Simulation summary

pristine ruthenium (0001) substrate, C atom (in C4H9S; bonded to 2 H, C and S) of reacted BuSH (split into C4H9S (on Ru) and H (on Ru)), coverage 0.99 per nm² by PBEsol ΔSCF on r2SCAN+rVV10 geometries (remark: its lab check passed, but had no case like this; other products may be lower) → core-level C 1s binding energy (from the Fermi level, calibrated to one measured line) 284.90 eV
clean RuAl(110) surface, C atom (in C14H17Ru; bonded to H and 2 C, and to Ru of the surface) of reacted Ru(EtCp)2 (split into C14H17Ru (on Al and Ru) and H (on Ru)), coverage 1.00 per nm² by r2SCAN ΔSCF on r2SCAN+rVV10 geometries (remark: its lab check passed, but had no case like this; other products may be lower) → core-level C 1s binding energy (from the Fermi level, calibrated to one measured line) 283.79 eV
bare Si(100), with buckled dimers (p(2×2)), C atom (bonded to H and 2 C, and to Si of the surface; one of 2 alike) of intact adsorbed benzotriazole, coverage 0.85 per nm² by PBEsol ΔSCF on r2SCAN+rVV10 geometries (remark: its lab check passed, but had no case like this) → core-level C 1s binding energy (from the vacuum level of the adsorbate-free surface, calibrated to one measured line) 289.93 eV
hydroxylated monoclinic ZrO$_{2}$(-111) surface (4.5 bridging OH/nm²), C atom (bonded to 3 H and N; one of 4 alike) of intact adsorbed SiMe2(NMe2)2, coverage 0.75 per nm² by HSE06 ΔSCF on r2SCAN+rVV10 geometries (remark: its lab check passed, but had no case like this; a bond of the surface opens) → core-level C 1s binding energy (from the vacuum level of the adsorbate-free surface, calibrated to one measured line) 290.47 eV
amorphous Al$_{2}$O$_{3}$ surface with OH at an areal density of 7.2 nm⁻², C atom (bonded to N and 2 C; one of 2 alike) of intact adsorbed benzotriazole, coverage 0.90 per nm² by PBEsol ΔSCF on r2SCAN+rVV10 geometries (remark: its lab check passed, but had no case like this; one small patch, and a learned potential made the glass; the surface is metastable, as it has a lower form) → core-level C 1s binding energy (from the vacuum level of the adsorbate-free surface, calibrated to one measured line) 291.36 eV
amorphous Si$_{3}$N$_{4}$ slab terminated by NH$_{2}$ (4.3 nm⁻²) and NH (4.3 nm⁻²), C atom (in C6H10; bonded to 2 C, and to N of the surface) of reacted 3-hexyne (inserted into a surface Si-N bond), coverage 0.86 per nm² by r2SCAN ΔSCF on r2SCAN+rVV10 geometries (remark: its lab check passed, but had no case like this; one small patch, and a learned potential made the glass; the surface is metastable, as it has a lower form; other products may be lower) → core-level C 1s binding energy (from the vacuum level of the adsorbate-free surface, calibrated to one measured line) 289.19 eV
(101) face of alpha-cristobalite SiO$_{2}$ with 2.4 O-bound trimethylsilyl groups and 2.4 OH groups per square nanometre, C atom (bonded to 3 H and Al; one of 3 alike) of intact adsorbed AlMe3, coverage 0.61 per nm² by r2SCAN ΔSCF on r2SCAN+rVV10 geometries (remark: its lab check passed, but had no case like this; one of several forms of this termination) → core-level C 1s binding energy (from the vacuum level of the adsorbate-free surface, calibrated to one measured line) 287.68 eV
clean m-HfO$_{2}$(-111), C atom (bonded to 3 H and N; one of 5 alike) of intact adsorbed HfCp(NMe2)3, coverage 0.76 per nm² by r2SCAN ΔSCF on r2SCAN+rVV10 geometries (remark: its lab check passed, but had no case like this) → core-level C 1s binding energy (from the vacuum level of the adsorbate-free surface, calibrated to one measured line) 290.22 eV